{"compound": "Mo2S3Se", "system": "ultrathin sheet, +1.5% uniaxial strain along a shortest lattice vector, other dimensions held", "method": "SCAN", "remark": "doubtful", "conduction band minimum below the vacuum level [eV]": 4.27}